DFT results

NaSnSb (R3m)
functional: HSE06
calculated direct band gap: 0.587 eV

InGaN₂ (P3m1, no. 156), -3% strain along [0001], no Poisson relaxation
functional: PET-OMAD-S (machine-learned potential)
remark: without LO-TO splitting
top zone-centre optical mode: 671 cm-1

ZrPd2Ag (I4/mmm)
functional: r2SCAN
electron-phonon resistivity at 300 K: 10.6 micro-ohm cm

RbNaBe₂P₂ (P4mm, no. 99)
functional: r2SCAN
density ρ: 2.619 g/cc
average nearest-neighbor distance: 2.523 Å
a: 3.817 Å
c-axis lattice parameter: 8.199 Å
average Be-site bond length (4 nearest neighbors): 2.276 Å

SnGeSTe (Pmn21)
functional: vdW-DF3-opt1
volume per atom: 25.9 Å³/atom

MgZrCd (P4/nmm, no. 129)
functional: r2SCAN
volume per atom: 21.7 Å³/atom

BaCa₂I₅Br (Cm, no. 8)
functional: r2SCAN
remark: doubtful
orientationally averaged effective hole mass (harmonic average): 1.525 m₀

MgTiPtPd (F4̄3m, no. 216)
functional: PET-OMat-S (machine-learned potential)
volume per atom: 15.9 Å³/atom

Pb2CGe (P-4m2)
functional: r2SCAN
electronic density of states near the Fermi level (within about 0.2 eV): 0.222 states/eV per atom

ZrNi₂P₂ (P3̄m1, no. 164)
functional: PBEsol
elastic stiffness constant C44: 78.21 GPa
ν_VRH: 0.312
longitudinal sound velocity vl (polycrystalline): 6.565 km s⁻¹
S-wave velocity of the polycrystalline material: 3.433 km s⁻¹
Debye temperature from elastic wave velocities: 473.9 K

PbGe₇ (R3, no. 146)
functional: r2SCAN
remark: doubtful; metallic, and in good metals electrons carry most of the heat; the lattice part leaves out scattering by electrons, so may be too high
lattice thermal conductivity perpendicular to the c axis at 300 K: 3.171 W/(m K)

Sc4P3S (Pm-3m)
functional: PET-OMAD-S (machine-learned potential)
heat of formation: -1.72 eV atom⁻¹

CdGaSbTe (R3m, no. 160), biaxially strained by +0.75% in the (0001) plane
functional: SevenNet-0 (machine-learned potential)
strain energy Es: 0.560 meV/atom
avg. in-plane stress (+ = tension): 0.364 GPa

MgGeSe3 (R-3)
functional: LDA
electronic density of states near the Fermi level (within about 0.2 eV): 0.101 states/eV per atom

SrNiSi₂ (R3̄m, no. 166)
functional: PBEsol
B0: 87 GPa

W₈Pd (I4/mmm, no. 139)
functional: PET-MAD-S 1.6 (machine-learned potential)
lowest zone-centre optic mode frequency (negative when imaginary): 93.58 cm-1